compound & case & method & remark & base-10 logarithm of the TiN(100)-to-Si$_{3}$N$_{4}$ uptake rate ratio at 150 °C & base-10 logarithm of the TiN(100)-to-Si$_{3}$N$_{4}$ uptake rate ratio at 250 °C \\
\hline
bare TiN(100) versus amorphous Si3N4 with 4.3 NH2 and 4.3 NH per nm² & initial uptake of tricarbonyl(trimethylenemethane)ruthenium after the inhibitor butylamine (100 Pa; a full layer wherever it stays), precursor at 10 Pa & transition-state theory on optB88-vdW//r²SCAN+rVV10 (no better than guessing on published processes) & r2SCAN+rVV10 missed its lab check on sticking probabilities; first steps on ideal surfaces, not a film's selectivity; one patch of a glass that a learned potential made; the slab has a lower form; this approach missed its lab check on selectivity; uptake on Si3N4 is rough; uptake on TiN(100) may be too low & -39.1 & -31.6 \\